Simulation summary

tetragonal SrHgCl₄ (103) surface [I4₁/a, No. 88]; r2SCAN; E_surf 0.2 J m⁻²
monoclinic Ba₂Ru₃O₈ (100) surface [C2/m, No. 12]; r2SCAN; E_surf 0.7 J m⁻²
orthorhombic Cd₂ZnS₃ [Imm2, No. 44]; full matrix elements in PBEsol, on HSE06's bands; μp (full-matrix-element calculation) 34 cm²/Vs
rhombohedral LuZrN₂ [R3̄m, No. 166]; r2SCAN; V/N 13 Å3/atom
orthorhombic Na₃Ag₃Ga₈ [Immm, No. 71]; linear response in r2SCAN; electron-phonon mass enhancement parameter λ 0.52
monoclinic SrCoF₅ [P2₁/c, No. 14]; r2SCAN; Λ50 at room temperature (phonon BTE, r2SCAN) 5.5 nm; relative weight of four-phonon processes in the scattering of heat-conducting phonons at room temperature (r2SCAN Boltzmann transport) 17.0 %
monoclinic CaRuSi₂ [P2₁/m, No. 11]; r2SCAN; phonon contribution to the resistivity at room temperature along the best-conducting axis 22.20 uOhm cm
orthorhombic Sc₂NiGaGe₅ [Amm2, No. 38]; r2SCAN with the coupling to phonons; r2SCAN electronic specific heat coefficient γ, including any spin-orbit correction 10.80 mJ/(mol K²)
tetragonal Zn₂AsI [I4̄2d, No. 122]; r2SCAN; κL along a at room temperature (BTE, r2SCAN) 0.83 W/m-K; b-axis lattice thermal conductivity at room temperature from the Boltzmann transport equation with r2SCAN 0.83 W/m-K; lattice contribution to the c-axis thermal conductivity at room temperature from Boltzmann transport theory at the r2SCAN level 0.98 W/m-K; Λ50 at room temperature (phonon BTE, r2SCAN) 9.3 nm; κL (avg., isotopically pure, 300 K, r2SCAN-BTE) 0.88 W/m-K; relative weight of four-phonon processes in the scattering of heat-conducting phonons at room temperature (r2SCAN Boltzmann transport) 23.9 %
orthorhombic CCl₂F₂ [Fdd2, No. 43]; the Bethe-Salpeter equation for an X-ray absorption spectrum (on r2SCAN's bands); Bethe–Salpeter C 1s photoabsorption cross section at the lowest-energy peak 9.30 Mb
rhombohedral ZnSnBiAs [R3m, No. 160]; r2SCAN+rVV10; modulus of rigidity (G) 14 GPa; Young's modulus E 39 GPa
Ni3Pd4 [R-3m]; r2SCAN, from the Fermi surface; average plasma frequency ωp 5.36 eV
FeVO4 [Cmcm], double counting: following, bands: pbesol, kelvin: 600, wavelength: 633; PBEsol+DMFT at 600 K with no U on the anions; PM-state gap in the DMFT optical-response calculation 2.2 eV; DMFT reflectance at 633 nm 18 %; optical absorption coefficient α at λ = 633 nm (DMFT) 0.0 per μm; threshold energy hν for an absorption coefficient of 5 per μm (insulator, DMFT) 2.5 eV; solar-weighted absorptance of the 200-nm-thick insulator film from dynamical mean-field theory 20 %; vs measured: FeVO4 (phase I, P-1): band gap = 2.1 eV
rhombohedral MgHgTe₂ [R3m, No. 160], start: HSE06; GW (G0W0@HSE06); calculated band-gap energy 1.3 eV
monoclinic SrSn₃S₄ [Pm, No. 6]; r2SCAN; modulus of rigidity (G) 22 GPa; Young's modulus E 55 GPa
tetragonal ZnCN₂ [I4̄2d, No. 122]; strained cells' stresses (r2SCAN+rVV10); input longitudinal modulus for the AMSET calculation 112 GPa
cubic Cd₄B₆O₁₃ [I4̄3m, No. 217]; r2SCAN+rVV10; modulus of rigidity (G) 69 GPa; Young's modulus E 184 GPa
monoclinic Fe₃CoGa [Cm, No. 8]; Meep, on r2SCAN; wire-grid polarisation extinction ratio for 248 nm light 21.6 dB; optical transmission through the wire-grid polarizer (WGP) at 248 nm 44 %
Y2FeC2 [C2/m]; r2SCAN; ΔHf -0.3 eV per atom
hexagonal Mn₂ZnC [P6₃/mmc, No. 194]; r2SCAN; D_calc 6.80 g/cc; E_hull (compound itself excluded from the hull) 20 meV/atom; cohesive energy (E_coh) 3.97 eV per atom; DOS at EF 0.35 per eV per atom
tetragonal Y₅AuTe₄ [I4/m, No. 87]; r2SCAN+rVV10; D_calc 6.67 g/cc; E_hull (compound itself excluded from the hull) 21 meV/atom; cohesive energy (E_coh) 4.99 eV per atom; DOS at EF 0.29 per eV per atom
pyrochlore Hg₂Nb₂O₇ (110) surface; r2SCAN; E_surf 1.6 J m⁻²
inverse Heusler Fe₂CoGa (331) surface; r2SCAN; E_surf 2.1 J m⁻²
tetragonal Sr₅Ga₃ [I4/mcm, No. 140]; r2SCAN; compression modulus 26 GPa